Simulation summary

According to r²SCAN, BaSrZn10 [Pmmm] has an interband contribution to ε$_{2}$ at 0.5 eV of 78, an interband contribution to ε$_{2}$ at 0.75 eV of 39, an interband contribution to ε$_{2}$ at 1 eV of 27, an interband contribution to ε$_{2}$ at 1.25 eV of 26, an interband contribution to ε$_{2}$ at 1.5 eV of 27 and an interband contribution to ε$_{2}$ at 2 eV of 28.